Computed values

When an isolated slab with 8 metal-atom layers built from bulk ferroelectric Pca21 HfO2 in the (110) orientation (polar axis c, at -3% biaxial strain, bare) is calculated with r²SCAN+rVV10 (remark: not checked against measurements), the in-plane stress along the cell's 4.89 Å edge (of the equally strained bulk crystal, positive if tensile) is -13.86 GPa, the in-plane stress perpendicular to the cell's 4.89 Å edge (of the equally strained bulk crystal, positive if tensile) is -16.54 GPa and the in-plane shear stress magnitude along the cell's 4.89 Å edge (of the equally strained bulk crystal) is 0.02 GPa.